At the r2SCAN+rVV10, against HSE06's band edges level, the Sb_O defect in C3H3O3N7 (#2) shows a depth of the donor charge transition level from the CBM of 3.18 eV, an acceptor ionisation energy (E_A − E_V) of 3.77 eV and a deepest defect transition level, from the nearer of the VBM and CBM of 1.07 eV. At the r2SCANh level, Bi23GaGe2O40 (#1) shows an E_form of -1.3 eV atom⁻¹. According to r2SCAN+U, Fe7Ti3O15 (#2) has a shear modulus μ of 73 GPa and a Young's modulus E of 195 GPa. According to DFT-r2SCAN, the (1 1 0) facet of tetragonal ZnF2 has a VBM depth below vacuum of 8.4 eV. According to DFT-r2SCAN, the (010) surface of Li6V2O7 (C2/c) has a r2SCAN-calculated energy of nondissociative adsorption of H2 of -0.12 eV. At the DFT-r2SCAN level, Sr11Cu12MgSc12Se36 (#44) shows a V/N of 23 Å^3/atom. At the a learned potential, on slabs that it relaxed and DFT didn't level, CuNbO3 (C2/m) shows an area-weighted surface energy of the Wulff shape (MLIP-relaxed slabs, no DFT relaxation) of 0.73 J/m2, a surface area share of the dominant form in the equilibrium morphology (slabs relaxed by ML potential, not DFT) of 49 %, a flatness of the equilibrium crystal shape from slabs relaxed with a machine-learning potential rather than DFT of 1, an elongation of the Wulff polyhedron based on surface slabs relaxed by a machine-learned force field instead of DFT of 1.18 and a sphericity of the equilibrium crystal shape from slabs relaxed with a machine-learning potential rather than DFT of 0.899. According to HSE06 with spin-orbit coupling where it matters, averaged at 300 K, over all directions, Cu2CdSiSe2S2 (C2) has an avg. m_h* at the HSE06 level of 0.68 m_0. According to DFT-r2SCAN, Er3Au4Al4 (Immm) has a bulk modulus B of 111 GPa. At the DFT-r2SCAN level, Pd2Al5 (#194) shows a shear modulus μ of 48 GPa and a Young's modulus E of 126 GPa. According to r2SCANh, Ba8Pt8MoTe7O48 (P312) has a calculated E_gap of 2.8 eV. At the r2SCANh level, TlSc24In7S48 (R3) shows a V/N of 21 Å^3/atom. According to r2SCAN+D4, Er2PCl2 (#164) has an E_form of -2.3 eV atom⁻¹. At the r2SCAN+rVV10 level, HfCuSiAs (#129) shows a V/N of 16 Å^3/atom. According to r2SCAN+rVV10, NaMgAs (#129) has a hydrogenic donor binding energy of 12.1 meV, an orbit radius of a donor electron in the hydrogenic model of 40.5 Å and a static relative permittivity ε_r screening a point charge of 14.7. At the DFT-r2SCAN level, the (100) surface of GdNi4In (F-43m) shows a specific surface energy of 1.6 J/m2. At the derived from a search for surface states (r2SCAN) level, Sr2GeO4 (#14) shows a bulk bandgap retention at the surface with a semilocal functional of 88 %. At the G₀W₀@r2SCAN level, Mg2Al2Po5 (#164) shows a bandgap calculated with G0W0 of 0.45 eV. According to r2SCAN+rVV10, Sc4SbS3 (#12) has an average surface energy γ_avg of the Wulff particle of 0.685 J/m2, a fractional area of the dominant set of symmetry-equivalent faces on the Wulff polyhedron of 68 %, a degree of flatness of the equilibrium particle shape of 1.01, an elongation ratio of the Wulff shape of 1.04, a Wulff crystal sphericity of 0.81 and a 5 nm particle formation energy of -1.714 eV atom⁻¹. According to r2SCAN+rVV10, Hf3Te (#82) has a V/N of 22 Å^3/atom. According to r2SCAN+rVV10, against HSE06's band edges, Li on Cd's site in Cd3BeSe4 (P-43m) has an acceptor ionisation energy (E_A − E_V) of 0.34 eV and a deepest defect transition level, from the nearer of the VBM and CBM of 0.34 eV. At the DFT-PBEsol level, Cr47C48P (#189) shows an E_form of -0.1 eV atom⁻¹. At the DFT-r2SCAN level, Ca2Ni12P7 (#174) shows a shear modulus μ of 67 GPa and a Young's modulus E of 178 GPa. According to DFT-r2SCAN, NbMoBe4 (#164) has an E_form of -0.3 eV atom⁻¹. At the r2SCAN+rVV10 level, GdInBr6 (#5) shows a bulk modulus B of 13 GPa. According to DFT-HSE06, CsAsSe3 (P21) has a calculated E_g^dir of 2.08 eV. At the DFT-r2SCAN level, Co4ZnSi3 (#146) shows a total magnetic moment per atom of 0.3 μB/atom. According to HSE06+D3, GeSb2S4 (#166) has a V/N of 22 Å^3/atom. At the DFT-r2SCAN level, Mg2NiO3 (C2/m) shows a bulk modulus B of 182 GPa. According to r2SCAN+U, zircon-type GdVO4 has a calculated E_gap of 3.4 eV. At the r2SCAN+rVV10 level, Tl2ZrTe3 (#11) shows a calculated E_gap of 0.1 eV. At the DFT-HSE06 level, Ga2Ge2O7 (#14) shows a total magnetic moment per atom of 0.0 μB/atom.